{"formula": "clean ruthenium (0001) surface", "case": "reaction HfCl4 → HfCl3* + Cl* at a full inhibitor layer of (dimethylamino)dimethyl(3,3,3-trifluoropropyl)silane (bound by SiMe2(C2H4CF3)(NMe2) → SiC7H15NF3* + ½ H2; 1.9 per nm²), less one molecule per cell,, 1.57 nm² cell", "xc": "r2SCAN+rVV10", "remark": "not checked against measurements; an unconfirmed saddle; the inhibitors move aside, over an unknown barrier", "E_TS − E(separated reactants) [eV]": -2.79, "barrier height measured from the adsorbed state [eV]": 0.41, "E_TS(inhibited) − E_TS(uninhibited), each at its best site [eV]": 0.03}
{"formula": "bare TiN(100)", "case": "reaction [C4H9S]* + CCTBA → [C4H9S]Co2(CO)5(C6H10)* + CO (CCTBA = dicobalt hexacarbonyl tert-butylacetylene) at a full inhibitor layer of butanethiol (bound by BuSH → C4H9S* + ½ H2; 5.6 per nm²), 1.78 nm² cell", "xc": "optB88-vdW//r2SCAN+rVV10", "remark": "not checked against measurements; from a constrained structure, not a true saddle; its electronic state is in doubt; the reference layer relaxed to a lower form", "barrier height measured from the adsorbed state [eV]": 6.31}
{"formula": "α-cristobalite SiO2(101) with 4.9 NH2 per nm²", "case": "Mo(CO)6 adsorbed, 1.63 nm² cell, gas at 10 Pa", "xc": "transition-state theory on HSE06-D3(BJ)//r2SCAN+rVV10", "remark": "not checked against measurements; the slab has a lower form; the surface is metastable, as it has a lower form", "log10(θ) at adsorption-desorption equilibrium for the intact molecule, 250 °C, reactions ignored": -8.1}
{"formula": "MoOF₄-reacted AlN(0001) (N-H* → N-MoOF₃*, HF byproduct) with an initial termination of NH₂ on 3/4 and NH₃ on 1/4 of the top Al sites", "case": "reaction MoOF3* + H2 → MoHOF2* + HF, 1.00 nm² cell, gas at 10 Pa", "xc": "transition-state theory on HSE06-D3(BJ)//r2SCAN+rVV10", "remark": "not checked against measurements; the polar slab has an unscreened field; the precursor's own reaction is doubtful; the reference surface relaxed to a lower form", "Arrhenius activation energy E_a with the adsorbed state as initial state, T = 250 °C [eV]": 1.33, "log10 of the first-order rate constant for reaction of the adsorbed species, in s⁻¹, at 250 °C": -2.6, "log10(k_−1/s⁻¹) for the reverse step at 250 °C": 8.8, "Arrhenius activation energy of the gaseous product's desorption step, 250 °C [eV]": 0.38, "decadic logarithm of the rate constant for release of the gaseous product from the surface in s⁻¹ at 250 °C": 11.4, "log10 of the reaction probability at 250 °C": -15.7}
{"formula": "amorphous HfO₂ with 6.7 OH/nm²", "case": "reaction [C6H4N3]* + Hf(NMe2)4 → NMe2* + [C6H4N3]Hf(NMe2)3* (Hf(NMe2)4 = tetrakis(dimethylamido)hafnium) at a full inhibitor layer of benzotriazole (bound by benzotriazole + OH* → C6H4N3* + H2O; 4.2 per nm²), 1.19 nm² cell", "xc": "rev-vdW-DF2//r2SCAN+rVV10", "remark": "not checked against measurements; from a constrained structure, not a true saddle; one patch of a glass that a learned potential made", "E_TS − E(separated reactants) [eV]": 1.69, "barrier height measured from the adsorbed state [eV]": 2.42}
{"formula": "clean tungsten (110) surface", "case": "reaction [C3H5O]* + MoCl5 → Cl* + [C3H5O]MoCl4 at a full inhibitor layer of acetone (bound by acetone → C3H5O* + ½ H2; 4.7 per nm²), 1.48 nm² cell, gas at 10 Pa", "xc": "transition-state theory on r2SCAN+rVV10", "remark": "not checked against measurements; each molecule is taken to wait as the bound ion; with estimated vibrations", "Arrhenius activation energy of the gaseous product's desorption step, 400 °C [eV]": 1.69, "log10 of the attempt frequency for desorption of the volatile product in s⁻¹ at 400 °C": 20.2, "decadic logarithm of the rate constant for release of the gaseous product from the surface in s⁻¹ at 400 °C": 7.5}
{"formula": "amorphous MoO3 with 4.1 OH per nm² (a model of molybdenum's native oxide), carrying the product of O-H* + Ru(tmm)(CO)3 → O-Ru(CO)3(tmm·H)*", "case": "reaction Ru(CO)3(tmm·H)* + H2 → RuH(CO)3(tmm·H)* + H* (with that H on an atom that held the fragment), 1.46 nm² cell", "xc": "rev-vdW-DF2//r2SCAN+rVV10", "remark": "not checked against measurements; a lower path may exist; one patch of a glass that a learned potential made; the path was followed in a higher electronic state", "barrier height measured from the adsorbed state [eV]": 1.89, "E_TS − E(separated reactants) [eV]": 1.66}
{"formula": "β-Si₃N₄(0001) surface terminated with 6.0 Si-H and 6.0 NH groups per nm²", "case": "tetrakis(dimethylamido)hafnium adsorbed, 1.50 nm² cell, gas at 10 Pa", "xc": "transition-state theory on HSE06-D3(BJ)//r2SCAN+rVV10", "remark": "not checked against measurements", "log10(θ) at adsorption-desorption equilibrium for the intact molecule, 250 °C, reactions ignored": -8.3}
{"formula": "hydroxylated rutile SnO2(110), with 4.7 terminal OH and 4.7 bridging OH per nm²", "case": "reaction O-H* + RuO4 → O-RuO3(OH)*, 1.29 nm² cell, gas at 10 Pa", "xc": "transition-state theory on HSE06-D3(BJ)//r2SCAN+rVV10", "remark": "r2SCAN+rVV10 missed its lab check on sticking probabilities; sensitive to the slab's thickness", "Arrhenius activation energy E_a with the adsorbed state as initial state, T = 250 °C [eV]": 1.19, "log10 of the first-order rate constant for reaction of the adsorbed species, in s⁻¹, at 250 °C": -0.5, "log10 of the one-way (forward) rate per site in s⁻¹ at 250 °C, with no reverse reaction": -7.7}
{"formula": "bare Cu(111)", "case": "tris(dimethylamino)silane adsorbed on a full inhibitor layer of butanethiol (bound by BuSH → C4H9S* + ½ H2; 6.1 per nm²), less one molecule per cell,, 1.48 nm² cell", "xc": "optB88-vdW//r2SCAN+rVV10", "remark": "not checked against measurements", "ΔE_ads for the molecularly adsorbed state (negative = stable) [eV]": -0.72}
{"formula": "unpassivated a-Al₂O₃ slab without adsorbates", "case": "reaction HfCl4 → HfCl3* + Cl* at a full inhibitor layer of aniline (bound by aniline → C6H6N* + H*; 2.7 per nm²), less one molecule per cell,, 1.11 nm² cell", "xc": "r2SCAN+rVV10", "remark": "one patch of a glass that a learned potential made", "reacting Hf-Cl distance at the transition state [angstrom]": 3.73, "reacting Hf-O distance at the transition state [angstrom]": 2.00, "reacting Cl-Al distance at the transition state [angstrom]": 2.23}
{"formula": "clean molybdenum (110) surface", "case": "reaction MoCl5 → MoCl4* + Cl* at a full inhibitor layer of FC6H4NH2 (bound by FC6H4NH2 → C6H5NF* + ½ H2; 2.6 per nm²), 1.54 nm² cell", "xc": "r2SCAN+rVV10", "remark": "not checked against measurements; other bonds change too; the inhibitors move aside, over an unknown barrier", "ΔE, separated reactants → adsorbed products [eV]": -3.08}
{"formula": "bare W-terminated (0001) surface of WC", "case": "reaction Ru(tmm)(CO)3 → Ru(tmm)(CO)2* + CO* (Ru(tmm)(CO)3 = tricarbonyl(trimethylenemethane)ruthenium) at a full inhibitor layer of aniline (bound by aniline → C6H6N* + ½ H2; 3.4 per nm²), less one molecule per cell,, 0.88 nm² cell, gas at 10 Pa", "xc": "transition-state theory on rev-vdW-DF2//r2SCAN+rVV10", "remark": "not checked against measurements; a higher saddle may lie on the way; a spectator ligand has slipped on or left its metal; the layer has a lower form; with estimated vibrations", "log10 of the first-order rate constant for reaction of the adsorbed species, in s⁻¹, at 250 °C": 7.2}
{"formula": "wurtzite CoO(0001) with 5.7 bridging OH per nm² (a model of native cobalt oxide)", "case": "reaction RuCpEt(CO)2 → C9H9O2Ru* + H* (by C-H scission; RuCpEt(CO)2 = dicarbonyl(cyclopentadienyl)(ethyl)ruthenium), 1.40 nm² cell, gas at 10 Pa", "xc": "transition-state theory on rev-vdW-DF2//r2SCAN+rVV10", "remark": "this method missed its lab check on sticking probabilities; a by-product's leaving isn't counted; a lower path may exist; the product can fall back, so it assumes a further step that takes 1 s; this method nearly closes the oxide's gap; with estimated vibrations", "log₁₀ of the net reaction rate per surface site (s⁻¹) at 150 °C, side reactions ignored": -10.6, "log₁₀ of the net reaction rate per surface site (s⁻¹) at 250 °C, side reactions ignored": -11.5, "log₁₀ of the net reaction rate per surface site (s⁻¹) at 350 °C, side reactions ignored": -12.0, "log₁₀ of the net reaction rate per surface site (s⁻¹) at 450 °C, side reactions ignored": -12.4}
{"formula": "amorphous WO3 with 4.1 OH per nm² (a model of tungsten's native oxide), carrying the product of O-H* + Ru(cymene)(chd) → O-Ru(chd)(cymene·H)*", "case": "reaction Ru(chd)(cymene·H)* + H2 → Ru(cymene·H)(H2)* + chd, 1.46 nm² cell, gas at 10 Pa", "xc": "transition-state theory on rev-vdW-DF2//r2SCAN+rVV10", "remark": "not checked against measurements; a higher saddle may lie on the way; a lower path may exist; an unconfirmed saddle; from a constrained structure, not a true saddle; one patch of a glass that a learned potential made; with estimated vibrations", "log₁₀ of the net reaction rate per surface site (s⁻¹) at 150 °C, side reactions ignored": -10.2, "log₁₀ of the net reaction rate per surface site (s⁻¹) at 250 °C, side reactions ignored": -7.4, "log₁₀ of the net reaction rate per surface site (s⁻¹) at 350 °C, side reactions ignored": -5.6, "log₁₀ of the net reaction rate per surface site (s⁻¹) at 450 °C, side reactions ignored": -4.2}
{"formula": "clean cobalt (0001) surface", "case": "reaction [C4H9O3P]H* + MoO2Cl2 → [C4H9O3P]MoOCl2(OH)* at a full inhibitor layer of butylphosphonic acid (bound by BuPO3H2 → PC4H10O3* + ½ H2; 5.4 per nm²), 1.47 nm² cell", "xc": "rev-vdW-DF2//r2SCAN+rVV10", "remark": "not checked against measurements; a higher saddle may lie on the way; an unconfirmed saddle", "E_TS − E(separated reactants) [eV]": 2.21, "barrier height measured from the adsorbed state [eV]": 2.57}
{"formula": "hydroxylated wurtzite ZnO(0001), with 5.6 bridging OH per nm²", "case": "reaction HfCp(NMe2)3 → Hf(C5H5)(NMe2)2* + NMe2* (HfCp(NMe2)3 = (cyclopentadienyl)tris(dimethylamido)hafnium), 1.08 nm² cell", "xc": "optB88-vdW//r2SCAN+rVV10", "remark": "r2SCAN+rVV10 missed its lab check on barriers; a lower, reacted state exists; includes a rearrangement of the surface; the adsorbed molecule has a nearly broken bond; the polar slab has an unscreened field; the saddle may be that of another motion", "barrier height measured from the adsorbed state [eV]": 0.67}